First-principles data

crystal, space group, system, method, remark, result
zirconium titanium nitride ZrTi4N5, #166, +1.6% biaxial strain parallel to (0001), LDA, -, "density of states within about 0.2 eV of the Fermi energy 0.394 states/eV per atom; strain energy 7.963 meV/atom; average in-plane normal stress (+ tensile, − compressive) 8.379 GPa"
gold antimonide AuSb2, #225, -, optB86b-vdW, -, density of states within about 0.2 eV of the Fermi energy 0.325 states/eV per atom; elastic stiffness c11 90.14 GPa; elastic stiffness c12 70.92 GPa; elastic stiffness c44 -6.46 GPa
YBi intermetallic, #225, using the YSb cell parameters, PBE, -, density of states within about 0.2 eV of the Fermi energy 0.150 states/eV per atom; average band velocity magnitude at E_F 7.513 10⁵ m/s
tantalum niobium carbide TaNbC2, #166, -1% biaxial strain parallel to (0001), PBE, -, density of states within about 0.2 eV of the Fermi energy 0.322 states/eV per atom; average band velocity magnitude at E_F 7.769 10⁵ m/s
In, Im-3m, -2% uniaxial strain along [111], revPBE+SOC, -, density of states within about 0.2 eV of the Fermi energy 0.471 states/eV per atom; average band velocity magnitude at E_F 14.43 10⁵ m/s
Hg2AsBr, P3m1, -, TPSS, -, density of states within about 0.2 eV of the Fermi energy 0.292 states/eV per atom; average band velocity magnitude at E_F 6.396 10⁵ m/s
PtPdCo2 intermetallic, #12, -, PBEsol, -, density of states within about 0.2 eV of the Fermi energy 1.080 states/eV per atom; average band velocity magnitude at E_F 3.170 10⁵ m/s; spin polarisation near the Fermi level -68.87 %; maximum site-projected spin moment 1.868 μB
zirconium chromium silicide Zr2CrSi6, #21, -3.6% biaxial strain parallel to (100), PBE, -, "density of states within about 0.2 eV of the Fermi energy 0.292 states/eV per atom; strain energy 45.52 meV/atom; average in-plane normal stress (+ tensile, − compressive) -14.46 GPa"
1T-PtSe2, P-3m1, -, MS2, -, density of states within about 0.2 eV of the Fermi energy 0.186 states/eV per atom; average band velocity magnitude at E_F 4.548 10⁵ m/s
Ni4MnGe3, I4/mmm, -, PBE, doubtful, density of states within about 0.2 eV of the Fermi energy 1.175 states/eV per atom
kappa-Fe3AlC, #221, under uniaxial strain of +0.75% in the [001] direction, PBEsol, -, density of states within about 0.2 eV of the Fermi energy 0.996 states/eV per atom; spin polarisation near the Fermi level -52.16 %; maximum site-projected spin moment 1.051 μB; strain energy 0.695 meV/atom; uniaxial stress σ (positive in tension) 3.244 GPa
BaYCuCoO5, #99, under uniaxial strain of +1% in the [100] direction, PBEsol, doubtful, density of states within about 0.2 eV of the Fermi energy 0.395 states/eV per atom; spin polarisation near the Fermi level -32.74 %
AgAuBi2 intermetallic, #71, using the AgInBi2 cell parameters, SCAN, -, density of states within about 0.2 eV of the Fermi energy 0.473 states/eV per atom; average band velocity magnitude at E_F 7.854 10⁵ m/s
hafnium cobalt silicide HfCo2Si, #123, under uniaxial strain of -0.5% in the [110] direction, PBEsol, -, density of states within about 0.2 eV of the Fermi energy 0.693 states/eV per atom; strain energy 0.195 meV/atom; uniaxial stress σ (positive in tension) -1.000 GPa
Ta2Nb2CN3, #156, -, LDA, -, density of states within about 0.2 eV of the Fermi energy 0.267 states/eV per atom
Zr6NiZn, Pm-3, +1.6% uniaxial strain along [111], PBE, -, density of states within about 0.2 eV of the Fermi energy 1.280 states/eV per atom; strain energy 0.448 meV/atom; uniaxial stress σ (positive in tension) 0.550 GPa
Be3In, P-6m2, -, LDA+SOC, -, density of states within about 0.2 eV of the Fermi energy 0.302 states/eV per atom
lanthanum titanium ruthenium oxide La2TiRuO6, #123, at 6 GPa, PBEsol, -, density of states within about 0.2 eV of the Fermi energy 0.287 states/eV per atom
B1 LaTe, -, -, AM05, -, density of states within about 0.2 eV of the Fermi energy 0.700 states/eV per atom; average band velocity magnitude at E_F 6.278 10⁵ m/s
GaBPSb, #25, -, SCAN, -, density of states within about 0.2 eV of the Fermi energy 0.298 states/eV per atom; average band velocity magnitude at E_F 8.267 10⁵ m/s
Ta2W3Re intermetallic, #35, -, RPBE, -, density of states within about 0.2 eV of the Fermi energy 0.525 states/eV per atom
MoAl intermetallic, #65, -, PBE, -, density of states within about 0.2 eV of the Fermi energy 0.567 states/eV per atom; average band velocity magnitude at E_F 6.615 10⁵ m/s
HfZrNbN3, Imm2, -, r2SCAN, -, density of states within about 0.2 eV of the Fermi energy 0.308 states/eV per atom
SnSi3C2Ge2, #25, +1.5% axial strain along [010] at fixed cross-section, PBEsol, -, density of states within about 0.2 eV of the Fermi energy 0.231 states/eV per atom; strain energy 2.084 meV/atom; uniaxial stress σ (positive in tension) 2.673 GPa